At the r2SCAN meta-GGA level, PaAl₃ [Pm3̄m, No. 221] shows a transport spin polarization (negative if minority spins dominate) of 0.00 %, a minimum plasma frequency over all directions of 5.94 eV, a largest principal value of the plasma frequency tensor of 5.94 eV, a resistivity scaling figure of merit ρ0 × λ of 7.4 10⁻¹⁶ Ω m², a (ρλ)_min (best transport axis) of 7.4 10⁻¹⁶ Ω m² and a ρλ along the worst axis of 7.4 10⁻¹⁶ Ω m².
At the r2SCAN meta-GGA level, HfNiAl [Imma, No. 74] shows a transport spin polarization (negative if minority spins dominate) of 0.00 %, a minimum plasma frequency over all directions of 3.77 eV, a largest principal value of the plasma frequency tensor of 4.27 eV, a resistivity scaling figure of merit ρ0 × λ of 11.8 10⁻¹⁶ Ω m², a (ρλ)_min (best transport axis) of 11.2 10⁻¹⁶ Ω m² and a ρλ along the worst axis of 12.2 10⁻¹⁶ Ω m².
According to r2SCAN meta-GGA, WMnIr₂ [Pmma, No. 51] has a transport spin polarization (negative if minority spins dominate) of 0.00 %, a minimum plasma frequency over all directions of 2.32 eV, a largest principal value of the plasma frequency tensor of 4.35 eV, a resistivity scaling figure of merit ρ0 × λ of 13.7 10⁻¹⁶ Ω m², a (ρλ)_min (best transport axis) of 9.4 10⁻¹⁶ Ω m² and a ρλ along the worst axis of 26.9 10⁻¹⁶ Ω m².
At the r2SCAN meta-GGA level, Ir₂Al₉ [P2₁/c, No. 14] shows a transport spin polarization (negative if minority spins dominate) of 0.00 %, a minimum plasma frequency over all directions of 2.42 eV, a largest principal value of the plasma frequency tensor of 3.69 eV, a resistivity scaling figure of merit ρ0 × λ of 30.3 10⁻¹⁶ Ω m², a (ρλ)_min (best transport axis) of 22.6 10⁻¹⁶ Ω m² and a ρλ along the worst axis of 41.7 10⁻¹⁶ Ω m².
At the r2SCAN meta-GGA level, ScNiAl [Pnma] shows a transport spin polarization (negative if minority spins dominate) of 0.00 %, a minimum plasma frequency over all directions of 2.78 eV, a largest principal value of the plasma frequency tensor of 3.89 eV, a resistivity scaling figure of merit ρ0 × λ of 17.4 10⁻¹⁶ Ω m², a (ρλ)_min (best transport axis) of 14.2 10⁻¹⁶ Ω m² and a ρλ along the worst axis of 23.9 10⁻¹⁶ Ω m².
According to r2SCAN meta-GGA, MoBe₂ [P6₃/mmc, No. 194] has a transport spin polarization (negative if minority spins dominate) of 0.00 %, a minimum plasma frequency over all directions of 2.61 eV, a largest principal value of the plasma frequency tensor of 3.23 eV, a resistivity scaling figure of merit ρ0 × λ of 25.8 10⁻¹⁶ Ω m², a (ρλ)_min (best transport axis) of 20.5 10⁻¹⁶ Ω m² and a ρλ along the worst axis of 29.6 10⁻¹⁶ Ω m².
At the r2SCAN meta-GGA level, Cu₂TiAl [Fm3̄m, No. 225] shows a transport spin polarization (negative if minority spins dominate) of 0.00 %, a minimum plasma frequency over all directions of 4.88 eV, a largest principal value of the plasma frequency tensor of 4.88 eV, a resistivity scaling figure of merit ρ0 × λ of 11.5 10⁻¹⁶ Ω m², a (ρλ)_min (best transport axis) of 11.5 10⁻¹⁶ Ω m² and a ρλ along the worst axis of 11.5 10⁻¹⁶ Ω m².
According to r2SCAN meta-GGA, Co₃Al₂Si [P3̄m1, No. 164] has a transport spin polarization (negative if minority spins dominate) of 46 %, a minimum plasma frequency over all directions of 5.36 eV, a largest principal value of the plasma frequency tensor of 5.48 eV, a resistivity scaling figure of merit ρ0 × λ of 10.8 10⁻¹⁶ Ω m², a (ρλ)_min (best transport axis) of 10.6 10⁻¹⁶ Ω m² and a ρλ along the worst axis of 11.3 10⁻¹⁶ Ω m².
At the r2SCAN meta-GGA level, TaNi₅ [F4̄3m, No. 216] shows a transport spin polarization (negative if minority spins dominate) of 0.00 %, a minimum plasma frequency over all directions of 3.38 eV, a largest principal value of the plasma frequency tensor of 3.38 eV, a resistivity scaling figure of merit ρ0 × λ of 11.9 10⁻¹⁶ Ω m², a (ρλ)_min (best transport axis) of 11.9 10⁻¹⁶ Ω m² and a ρλ along the worst axis of 11.9 10⁻¹⁶ Ω m².
At the r2SCAN meta-GGA level, Fe2Co [P-3m1] shows a transport spin polarization (negative if minority spins dominate) of 79 %, a minimum plasma frequency over all directions of 6.03 eV, a largest principal value of the plasma frequency tensor of 6.08 eV, a resistivity scaling figure of merit ρ0 × λ of 11.0 10⁻¹⁶ Ω m², a (ρλ)_min (best transport axis) of 10.8 10⁻¹⁶ Ω m² and a ρλ along the worst axis of 11.3 10⁻¹⁶ Ω m².
According to r2SCAN meta-GGA, ordered HfGa₀.₅Al₀.₅ [I4₁md, No. 109] has a transport spin polarization (negative if minority spins dominate) of 0.00 %, a minimum plasma frequency over all directions of 2.43 eV, a largest principal value of the plasma frequency tensor of 3.89 eV, a resistivity scaling figure of merit ρ0 × λ of 18.7 10⁻¹⁶ Ω m², a (ρλ)_min (best transport axis) of 14.9 10⁻¹⁶ Ω m² and a ρλ along the worst axis of 38.9 10⁻¹⁶ Ω m².
At the r2SCAN meta-GGA level, Ru₅Al₇Si [I4mm, No. 107] shows a transport spin polarization (negative if minority spins dominate) of 0.00 %, a minimum plasma frequency over all directions of 1.01 eV, a largest principal value of the plasma frequency tensor of 3.08 eV, a resistivity scaling figure of merit ρ0 × λ of 35.1 10⁻¹⁶ Ω m², a (ρλ)_min (best transport axis) of 24.8 10⁻¹⁶ Ω m² and a ρλ along the worst axis of 208.9 10⁻¹⁶ Ω m².
At the r2SCAN meta-GGA level, ZrNi5 [P63mc] shows a transport spin polarization (negative if minority spins dominate) of -18 %, a minimum plasma frequency over all directions of 1.67 eV, a largest principal value of the plasma frequency tensor of 2.57 eV, a resistivity scaling figure of merit ρ0 × λ of 23.0 10⁻¹⁶ Ω m², a (ρλ)_min (best transport axis) of 19.1 10⁻¹⁶ Ω m² and a ρλ along the worst axis of 39.1 10⁻¹⁶ Ω m².
At the r2SCAN meta-GGA level, NiRuAl₂ [Fm3̄m, No. 225] shows a transport spin polarization (negative if minority spins dominate) of 0.00 %, a minimum plasma frequency over all directions of 4.94 eV, a largest principal value of the plasma frequency tensor of 4.94 eV, a resistivity scaling figure of merit ρ0 × λ of 13.4 10⁻¹⁶ Ω m², a (ρλ)_min (best transport axis) of 13.4 10⁻¹⁶ Ω m² and a ρλ along the worst axis of 13.4 10⁻¹⁶ Ω m².
According to r2SCAN meta-GGA, CsCl-type RhAl has a transport spin polarization (negative if minority spins dominate) of 0.00 %, a minimum plasma frequency over all directions of 5.06 eV, a largest principal value of the plasma frequency tensor of 5.06 eV, a resistivity scaling figure of merit ρ0 × λ of 17.3 10⁻¹⁶ Ω m², a (ρλ)_min (best transport axis) of 17.3 10⁻¹⁶ Ω m² and a ρλ along the worst axis of 17.3 10⁻¹⁶ Ω m².
According to r2SCAN meta-GGA, Ti3TaAl8 [Imm2] has a transport spin polarization (negative if minority spins dominate) of 0.00 %, a minimum plasma frequency over all directions of 2.90 eV, a largest principal value of the plasma frequency tensor of 3.74 eV, a resistivity scaling figure of merit ρ0 × λ of 19.6 10⁻¹⁶ Ω m², a (ρλ)_min (best transport axis) of 15.7 10⁻¹⁶ Ω m² and a ρλ along the worst axis of 28.1 10⁻¹⁶ Ω m².